{"formula": "3C-Ag (111)/orthorhombic scandium aluminate (100), coincidence cell 3", "xc": "r2SCAN+rVV10", "shortest nearest-neighbour distance across the interface [angstrom]": 2.30, "interfacial dipole [eV]": 0.478}
{"formula": "trigonal discandium carbide (0001)/cubic boron arsenide (110), coincidence cell 3", "xc": "r2SCAN+rVV10", "shortest nearest-neighbour distance across the interface [angstrom]": 2.35, "interfacial dipole [eV]": -1.17}
{"formula": "monoclinic molybdenum dioxide (101̄)/tetragonal AlInP₂ (100) [zincblende (110)]", "xc": "r2SCAN+rVV10", "shortest nearest-neighbour distance across the interface [angstrom]": 1.67, "interfacial dipole [eV]": -0.268}
{"formula": "hexagonal copper(II) sulfide (0001)/rhombohedral bismuth selenide (0001)", "xc": "r2SCAN+rVV10", "shortest nearest-neighbour distance across the interface [angstrom]": 2.58, "interfacial dipole [eV]": 0.0135}
{"formula": "cubic lanthanum hexaboride (111)/silica (101) [I4̄2d]", "xc": "r2SCAN+rVV10", "shortest nearest-neighbour distance across the interface [angstrom]": 1.50, "interfacial dipole [eV]": -1.61}
{"formula": "Fm-3m TaC(100) on R-3 MgPdF6(21-3-2)", "xc": "r2SCAN+rVV10", "shortest nearest-neighbour distance across the interface [angstrom]": 1.86, "interfacial dipole [eV]": -3.96}
{"formula": "Fm-3m Ag(100) on P-421m BaS3(100)", "xc": "r2SCAN+rVV10", "shortest nearest-neighbour distance across the interface [angstrom]": 2.47, "interfacial dipole [eV]": -0.0953}
{"formula": "hexagonal hafnium (0001)/palmierite-type barium orthovanadate (0001)", "xc": "r2SCAN+rVV10", "shortest nearest-neighbour distance across the interface [angstrom]": 2.15, "interfacial dipole [eV]": 3.83}
{"formula": "orthorhombic nickel germanide (101)/cubic hafnium oxide (110)", "xc": "r2SCAN+rVV10", "shortest nearest-neighbour distance across the interface [angstrom]": 1.95, "interfacial dipole [eV]": 1.36}
{"formula": "Cmcm ScSi(001) on I41/a ZrGeO4(001)", "xc": "r2SCAN+rVV10", "shortest nearest-neighbour distance across the interface [angstrom]": 1.73, "interfacial dipole [eV]": -1.13}
{"formula": "Pm-3m ZrIr3(110) on P21/c Ba3As14(010)", "xc": "r2SCAN+rVV10", "shortest nearest-neighbour distance across the interface [angstrom]": 2.32, "interfacial dipole [eV]": -0.0882}
{"formula": "Fm-3m Cu(100) on I4/mmm Ba2SnO4(001)", "xc": "r2SCAN+rVV10", "shortest nearest-neighbour distance across the interface [angstrom]": 2.04, "interfacial dipole [eV]": 2.94}